Crystal	Space group	System	Functional	Remark	Isotropic ¹⁷O hyperfine constant A_iso [MHz]	¹⁷O anisotropic HFCC A_aniso (A∥ = A_iso + 2A_aniso) [MHz]	eQV_zz/h at the ¹⁷O nucleus [MHz]	Local spin population from Voronoi analysis [electrons]
m-hafnium oxide	-	(In_Hf–Lu_Hf) defect complex, charge -1, spin 1/2, about C1 symmetry, nucleus: O with 3 Hf at 2.05 to 2.15 Å, 2.65 Å from the atom with the most spin	PBEsol on HSE06 geometries	this charge is never the stable one	-9.52	-17.6	-1.71	0.113
rutile germanium dioxide	-	(Al_Ge–Al_Ge) defect complex, charge 0, spin 1, about Cs symmetry, nucleus: O with 3 Ge at 1.89 to 1.90 Å, 4.84 Å from the atom with the most spin, mean of 2 alike	DD-PBE0 on HSE06 geometries	-	-1.45	-2.51	7.70	0.025
cubic yttrium oxide	Ia-3	(Zr_Y–H_i) defect complex, charge -1, spin 1/2, on the Y site with 6 O at a mean 2.28 Å, about C1 symmetry, nucleus: O with 4 Y at 2.24 to 2.31 Å, 4.08 Å from the atom with the most spin	DD-PBE0 on HSE06 geometries	-	-9.56	-2.22	-0.82	0.040
sapphire (alumina)	-	(C_O–Cu_i) defect complex, charge +1, spin 1, about C1 symmetry, nucleus: O with 4 Al at 1.84 to 2.03 Å, 2.58 Å from the atom with the most spin	DD-PBE0 on HSE06 geometries	-	-16.6	-4.22	2.43	0.049